Calculated properties

Y6PtSe5 (C2/m), (131) surface, ending in Y6PtSe5 over Y6PtSe5 by r2SCAN meta-GGA → work function Φ 2.9 eV
(100) L10 CoNi surface, top layer Co, then Ni by r2SCAN meta-GGA → work function Φ 4.3 eV
trivanadium tetrasulfide (V$_{3}$S$_{4}$) (C2/m), (100) surface plane, top layer a half layer of V, then S by r2SCAN meta-GGA → tensile surface stress τ averaged over in-plane directions -0.4 N/m
Zr3Ti2Ga3 (P63/mcm), neutral Ti vacancy, Ti-rich by r2SCAN meta-GGA → formation energy before geometry optimization 3.30 eV, total magnetic moment change ΔM -1.8 μB